First-principles data

transition-state theory on optB88-vdW//r2SCAN+rVV10 predicts that the reaction O-H* + HfCp2Me2 → O-Hf(C5H5)Me2* + CpH (HfCp2Me2 = bis(cyclopentadienyl)dimethylhafnium) at a full inhibitor layer of (dimethylamino)trimethylsilane (bound by SiMe3(NMe2) + H* → SiC3H9* + C2H7N; 2.5 per nm²), less one molecule per cell, on amorphous HfO2 surface bearing 6.7 OH groups per nm² (surface cell area 1.19 nm², p = 10 Pa) (remark: not checked against measurements; from a constrained structure, not a true saddle; one patch of a glass that a learned potential made; with estimated vibrations) has a log10 of the net rate per site in s⁻¹, ignoring competing reactions (150 °C) of -16.6, a log10 of the net rate per site in s⁻¹, ignoring competing reactions (250 °C) of -13.6 and a log10 of the net rate per site in s⁻¹, ignoring competing reactions (350 °C) of -11.8.
transition-state theory on HSE06-D3(BJ)//r2SCAN+rVV10 predicts that the reaction O-H* + Ru(dmpd)2 → O-Ru(dmpd)* + Hdmpd (Ru(dmpd)2 = bis(2,4-dimethylpentadienyl)ruthenium) on model SiOCH: methylated a-SiO2, 2.8 Si-CH3 nm⁻², 1.4 OH nm⁻² (surface cell area 1.45 nm², p = 10 Pa) (remark: r2SCAN+rVV10 missed its lab check on sticking probabilities; one patch of a glass that a learned potential made; the saddle may be that of another motion; the slab may have a lower form) has a log10 of the net rate per site in s⁻¹, ignoring competing reactions (150 °C) of -5.6, a log10 of the net rate per site in s⁻¹, ignoring competing reactions (250 °C) of -4.6, a log10 of the net rate per site in s⁻¹, ignoring competing reactions (350 °C) of -4.0 and a log10 of the net rate per site in s⁻¹, ignoring competing reactions (450 °C) of -3.5.
transition-state theory on optB88-vdW//r2SCAN+rVV10 gives the reaction [C2H2N3]* + MoO2Cl2 → Cl* + [C2H2N3]MoO2Cl* at a full inhibitor layer of 1,2,4-triazole (bound by triazole → C2H2N3* + ½ H2; 5.6 per nm²) on clean TiN(100) surface (surface cell area 1.78 nm², p = 10 Pa) (remark: not checked against measurements; from a constrained structure, not a true saddle; the final products' energy is unknown; with estimated vibrations) a log10 of the net rate per site in s⁻¹, ignoring competing reactions (250 °C) of -38.3, a log10 of the net rate per site in s⁻¹, ignoring competing reactions (400 °C) of -30.2 and a log10 of the net rate per site in s⁻¹, ignoring competing reactions (550 °C) of -25.1.
transition-state theory on optB88-vdW//r2SCAN+rVV10 predicts that the reaction Hf(NMe2)4 → Hf(NMe2)3* + NMe2* (Hf(NMe2)4 = tetrakis(dimethylamido)hafnium) at a full inhibitor layer of bis(dimethylamino)dimethylsilane (bound by SiMe2(NMe2)2 → SiC4H12N* + C2H6N*; 1.3 per nm²), less one molecule per cell, on bare (001) face of TiSi2 in the C54 structure (Strukturbericht notation) (surface cell area 1.57 nm², p = 10 Pa) (remark: not checked against measurements; the product can fall back, so it assumes a further step that takes 1 s; the slab has a lower form; with estimated vibrations) has a log10 of the net rate per site in s⁻¹, ignoring competing reactions (150 °C) of -0.3, a log10 of the net rate per site in s⁻¹, ignoring competing reactions (250 °C) of 0.0 and a log10 of the net rate per site in s⁻¹, ignoring competing reactions (350 °C) of 0.2.
transition-state theory on r2SCAN+rVV10 predicts that the reaction thiophene → C4H4S* (with its ring open) on bare Ru(0001) surface (surface cell area 1.01 nm², p = 10 Pa) (remark: this method missed its lab check on sticking probabilities) has a log10 of the net rate per site in s⁻¹, ignoring competing reactions (150 °C) of 4.4, a log10 of the net rate per site in s⁻¹, ignoring competing reactions (250 °C) of 4.4, a log10 of the net rate per site in s⁻¹, ignoring competing reactions (350 °C) of 4.4 and a log10 of the net rate per site in s⁻¹, ignoring competing reactions (450 °C) of 4.3.
transition-state theory on r2SCAN+rVV10 gives the reaction BuSH → SBu* + H* (by S-H scission, opening one of the surface's Si-N bonds; BuSH = butanethiol) on a-Si3N4 (F: 4.3 nm⁻², NH: 4.3 nm⁻²) (surface cell area 1.16 nm², p = 10 Pa) (remark: this method missed its lab check on sticking probabilities; its edge-sharing tetrahedra may be unusually reactive; one patch of a glass that a learned potential made; the product can fall back, so it assumes a further step that takes 1 s; the slab has a lower form) a log10 of the net rate per site in s⁻¹, ignoring competing reactions (150 °C) of -7.5, a log10 of the net rate per site in s⁻¹, ignoring competing reactions (250 °C) of -8.6, a log10 of the net rate per site in s⁻¹, ignoring competing reactions (350 °C) of -9.4 and a log10 of the net rate per site in s⁻¹, ignoring competing reactions (450 °C) of -9.9.
transition-state theory on rev-vdW-DF2//r2SCAN+rVV10 gives the reaction [C4H10O3P]H* + Hf(MeCp)2Me(OMe) → [C4H10O3P]Hf(MeCp)2(OMe)* + CH4 (Hf(MeCp)2Me(OMe) = methoxo(methyl)bis(methylcyclopentadienyl)hafnium) at a full inhibitor layer of butylphosphonic acid (bound by BuPO3H2 → PC4H10O3* + ½ H2; 5.4 per nm²) on bare W(110) surface (surface cell area 1.48 nm², p = 10 Pa) (remark: not checked against measurements; from a constrained structure, not a true saddle; the final products' energy is unknown; with estimated vibrations) a log10 of the net rate per site in s⁻¹, ignoring competing reactions (150 °C) of -61.4, a log10 of the net rate per site in s⁻¹, ignoring competing reactions (250 °C) of -50.7 and a log10 of the net rate per site in s⁻¹, ignoring competing reactions (350 °C) of -43.4.
transition-state theory on optB88-vdW//r2SCAN+rVV10 predicts that the reaction [C5H7O2]* + Ru(EtCp)2 → EtCp* + [C5H7O2]Ru(EtCp)* (Ru(EtCp)2 = bis(ethylcyclopentadienyl)ruthenium) at a full inhibitor layer of acetylacetone (enol) (bound by Hacac + OH* → C5H7O2* + H2O; 3.1 per nm²) on amorphous Ta2O5 surface bearing 4.7 OH groups per nm² (surface cell area 1.27 nm², p = 10 Pa) (remark: not checked against measurements; a higher saddle may lie on the way; crowded by its periodic images; from a constrained structure, not a true saddle; one patch of a glass that a learned potential made; the constraint may raise the top; the product can fall back, so it assumes a further step that takes 1 s; the slab has a lower form; with estimated vibrations) has a log10 of the net rate per site in s⁻¹, ignoring competing reactions (150 °C) of -42.4, a log10 of the net rate per site in s⁻¹, ignoring competing reactions (250 °C) of -37.2 and a log10 of the net rate per site in s⁻¹, ignoring competing reactions (350 °C) of -33.7.
transition-state theory on optB88-vdW//r2SCAN+rVV10 predicts that the reaction MoCl5 → MoCl4* + Cl* at a full inhibitor layer of bis(dimethylamino)dimethylsilane (bound by SiMe2(NMe2)2 + 2 H* → SiC4H13N* + C2H7N; 2.0 per nm²) on amorphous WO3 slab with a surface OH density of 4.1 per nm², modeling the native oxide on tungsten (surface cell area 1.46 nm², p = 10 Pa) (remark: not checked against measurements; a product has no bond to the surface, and might desorb; from a constrained structure, not a true saddle; one patch of a glass that a learned potential made; other bonds change too; the product can fall back, so it assumes a further step that takes 1 s; the reference layer relaxed to a lower form; with estimated vibrations) has a log10 of the net rate per site in s⁻¹, ignoring competing reactions (250 °C) of -2.6, a log10 of the net rate per site in s⁻¹, ignoring competing reactions (400 °C) of -5.0 and a log10 of the net rate per site in s⁻¹, ignoring competing reactions (550 °C) of -6.5.
transition-state theory on r2SCAN+rVV10 predicts that the reaction RuCp2 → C10H9Ru* + H* (by C-H scission; RuCp2 = bis(cyclopentadienyl)ruthenium) on Cu2O(100) with 5.6 bridging OH per nm² (a model of copper's native oxide) (1.43 nm² cell, gas at 10 Pa) (remark: this method missed its lab check on sticking probabilities; a by-product's leaving isn't counted; a higher saddle may lie on the way; the product can fall back, so it assumes a further step that takes 1 s) has a log10 of the net rate per site in s⁻¹, ignoring competing reactions (150 °C) of -7.7, a log10 of the net rate per site in s⁻¹, ignoring competing reactions (250 °C) of -6.1, a log10 of the net rate per site in s⁻¹, ignoring competing reactions (350 °C) of -5.3 and a log10 of the net rate per site in s⁻¹, ignoring competing reactions (450 °C) of -6.0.
transition-state theory on optB88-vdW//r2SCAN+rVV10 predicts that the reaction MoO2Cl2 → MoO2Cl* + Cl* at a full inhibitor layer of aniline (bound by aniline + OH* → C6H6N* + H2O; 4.3 per nm²), less one molecule per cell, on amorphous InGaZnO4 surface bearing 6.9 OH groups per nm² (surface cell area 1.16 nm², p = 10 Pa) (remark: not checked against measurements; one patch of a glass that a learned potential made; the product can fall back, so it assumes a further step that takes 1 s; the slab has a lower form; with estimated vibrations) has a log10 of the net rate per site in s⁻¹, ignoring competing reactions (250 °C) of -8.2, a log10 of the net rate per site in s⁻¹, ignoring competing reactions (400 °C) of -9.3 and a log10 of the net rate per site in s⁻¹, ignoring competing reactions (550 °C) of -10.0.
transition-state theory on optB88-vdW//r2SCAN+rVV10 predicts that the reaction CHO2* + H2O → HCOOH + OH* at a full inhibitor layer of HCOOH (bound by HCOOH → CHO2* + ½ H2; 6.7 per nm²) on bare Cu(111) surface (surface cell area 1.48 nm², p = 10 Pa) (remark: r2SCAN+rVV10 missed its lab check on layers' densities and losses; includes a rearrangement of the surface) has a log10 of the net rate per site in s⁻¹, ignoring competing reactions (150 °C) of 2.9, a log10 of the net rate per site in s⁻¹, ignoring competing reactions (250 °C) of 2.8, a log10 of the net rate per site in s⁻¹, ignoring competing reactions (350 °C) of 2.5 and a log10 of the net rate per site in s⁻¹, ignoring competing reactions (450 °C) of 2.3.
transition-state theory on rev-vdW-DF2//r2SCAN+rVV10 gives the reaction FC6H4NH2 → C6H5FN* + H* (by C-H scission) on bare Mo(110) (1.12 nm² cell, gas at 10 Pa) (remark: this method missed its lab check on sticking probabilities; assumes that the H is carried off; with estimated vibrations) a log10 of the net rate per site in s⁻¹, ignoring competing reactions (150 °C) of 4.2, a log10 of the net rate per site in s⁻¹, ignoring competing reactions (250 °C) of 4.3, a log10 of the net rate per site in s⁻¹, ignoring competing reactions (350 °C) of 4.3 and a log10 of the net rate per site in s⁻¹, ignoring competing reactions (450 °C) of 4.3.
transition-state theory on optB88-vdW//r2SCAN+rVV10 predicts that the reaction O-[C3H7Cl2Si]* + MoO2Cl2 → O-MoOCl2(O[C3H7Cl2Si])* at a full inhibitor layer of trichloro(propyl)silane (bound by Si(nPr)Cl3 + H* → SiC3H7Cl2* + HCl; 2.7 per nm²), less one molecule per cell, on amorphous Al2O3 surface bearing 7.2 OH groups per nm² (surface cell area 1.11 nm², p = 10 Pa) (remark: not checked against measurements; from a constrained structure, not a true saddle; one patch of a glass that a learned potential made; the product can fall back, so it assumes a further step that takes 1 s; the slab has a lower form; with estimated vibrations) has a log10 of the net rate per site in s⁻¹, ignoring competing reactions (250 °C) of -4.9, a log10 of the net rate per site in s⁻¹, ignoring competing reactions (400 °C) of -7.1 and a log10 of the net rate per site in s⁻¹, ignoring competing reactions (550 °C) of -8.4.
transition-state theory on rev-vdW-DF2//r2SCAN+rVV10 gives the reaction [C4H9S]* + HfCl4 → Cl* + [C4H9S]HfCl3 at a full inhibitor layer of butanethiol (bound by BuSH + OH* → C4H9S* + H2O; 4.1 per nm²) on amorphous MoO3 slab with a surface OH density of 4.1 per nm², modeling the native oxide on molybdenum (surface cell area 1.46 nm², p = 10 Pa) (remark: not checked against measurements; from a constrained structure, not a true saddle; one patch of a glass that a learned potential made; the products lie above the transition state; the separated products may be too high; with estimated vibrations) a log10 of the net rate per site in s⁻¹, ignoring competing reactions (150 °C) of -10.0, a log10 of the net rate per site in s⁻¹, ignoring competing reactions (250 °C) of -8.3 and a log10 of the net rate per site in s⁻¹, ignoring competing reactions (350 °C) of -7.0.
transition-state theory on r2SCAN+rVV10 predicts that the reaction [C4H9O3P]H* + MoO2Cl2 → [C4H9O3P]MoO2Cl* + HCl at a full inhibitor layer of butylphosphonic acid (bound by BuPO3H2 + OH* → PC4H10O3* + H2O; 3.4 per nm²) on amorphous TiO2 with 4.1 OH per nm² (1.46 nm² cell, gas at 10 Pa) (remark: not checked against measurements; a chelated product may be lower; from a constrained structure, not a true saddle; one patch of a glass that a learned potential made; the products lie above the transition state; the separated products may be too high; with estimated vibrations) has a log10 of the net rate per site in s⁻¹, ignoring competing reactions (250 °C) of -2.1, a log10 of the net rate per site in s⁻¹, ignoring competing reactions (400 °C) of -1.2 and a log10 of the net rate per site in s⁻¹, ignoring competing reactions (550 °C) of -0.6.